Calculated properties

Q: What does DFT-HSE06 give for HfTaN (space group Cmmm)?
A: The enthalpy of formation is -1.1 eV/atom.

Q: What does DFT-r2SCAN give for Sr₂CoZnO₂Se₂ (space group P3m1, #156) (remark: not the ground state)?
A: The enthalpy of formation is -1.9 eV/atom.

Q: What does PET-OMat-S (machine-learned potential) give for Sc₃ZrCu₂ intermetallic (space group P4/mmm, #123)?
A: The enthalpy of formation is -0.2 eV/atom.

Q: What does DFT-r2SCAN give for ordered MgS₀.₈Te₀.₂ (space group R3m, #160)?
A: The enthalpy of formation is -1.5 eV/atom.

Task: estimate the AM05 result for SrAlGa₄ intermetallic (space group P6/mmm, #191).
Answer: enthalpy of formation -0.3 eV/atom

Q: What does DFT-PBEsol give for lithium tantalum selenide (Li₃TaSe₄) (space group P-43m, #215)?
A: The enthalpy of formation is -1.0 eV/atom.

Task: estimate the DFT-PBEsol result for sodium actinium lutetium sulfide (Na₂AcLuS₄) (space group P2/m, #10).
Answer: enthalpy of formation -1.8 eV/atom

Task: estimate the DFT-r2SCAN result for Hf₃TaNb₂Au₂ intermetallic (space group I4mm, #107).
Answer: enthalpy of formation -0.2 eV/atom

Q: What does optPBE-vdW give for CaNi2Sn2O7 (space group I4/mmm) (remark: not the ground state)?
A: The enthalpy of formation is -1.6 eV/atom.

Q: What does PET-OMAD-S (machine-learned potential) give for Nb₅VMo₂ intermetallic (space group C2, #5)?
A: The enthalpy of formation is -0.1 eV/atom.

Task: estimate the DFT (LDA) result for InGaAlN3 (space group P3m1).
Answer: enthalpy of formation -0.8 eV/atom

Q: What does SevenNet-0 (machine-learned potential) give for Na3AgI3Br (space group Pm-3m)?
A: The enthalpy of formation is -1.2 eV/atom.